Computed values

When the band of the Mo-S stretch of SH bonded to Mo (mixed with the Mo-Cl stretch of Cl bonded to Mo; one mode per cell) at the reacting site after the step O-MoCl4* + H2S → O-MoCl3(SH)* + HCl (earlier: MoCl5 binds at O-H and loses Cl as HCl) on hydroxylated (101) face of α-cristobalite SiO₂ with 4.9 OH nm⁻² present as single silanols (slab model with a cell area of 1.6 nm²) is calculated with r2SCAN+rVV10 (remark: the product may have lower forms), the average length of the bonds undergoing the stretching vibration is 2.282 Å, the bond-projected interatomic force constant in Cartesian coordinates is 13.6 eV/Å² and the assigned motion's contribution to the vibrational band is 45 %.